Computed values

KCuH2 (C2/c) (along: 0 0 1) was studied in r2SCAN, where its ideal tensile strength equals 12.5 GPa and its tensile strain at the peak stress equals 16 %.